Computed values

Crystal & Space group & Case & Functional & Remark & Single-band carrier concentration at 295 K from the absolute value of the mean RH [×10²² cm⁻³] & Hall mobility at 295 K divided by the mean free path in nm [cm² V⁻¹ s⁻¹] \\
\hline
orthorhombic CuMg4Y & Cmmm & at the r2SCAN equilibrium geometry, lattice constants ordered c < a < b & r²SCAN + SOC + Boltzmann transport with a constant mean free path & the same calculation in r2SCAN missed its lab check; so anisotropic that a polycrystal's value can lie far from the mean & 5.52 & 0.559 \\
MgCu2-type LaAl2 & - & relaxed using the r2SCAN functional & r²SCAN + SOC + Boltzmann transport with a constant mean free path & the same calculation in r2SCAN missed its lab check & 1.68 & 2.24 \\